Computed values

Si/Ti-terminated (131) surface of C54-structured TiSi₂ containing one Pd-on-Si point defect at a depth of 4.6 Å, lattice constants ordered a < b < c | BEEF-vdW on rescaled rev-vdW-DF2 geometries (remark: the same calculation in rev-vdW-DF2 missed its lab check on pure metals) | substitution energy E_sub (Pd on the Si site, elemental solid reference states) 1.28 eV